DFT results

Compound	System	Method	Remark	Average BEC of O along a [e]	Mean oxygen dynamical effective charge along the b axis [e]	⟨Z*$_{cc}$⟩ of O [e]
perovskite SrHfO3 with 1 Al for Hf and 1 Nb for Hf in 8 formula units	lowest arrangement found, stress-free, space group P-1, pseudocubic axes a ≤ b ≤ c	PBEsol on r2SCAN+rVV10 geometries	not checked against measurements	-2.73	-2.72	-2.71